Calculated properties

Cu2FeO7Rh3 in R3m by r2SCAN+U, by a search for non-collinear orders → net magnetic moment (non-collinear calculation) 0.00 μB per formula unit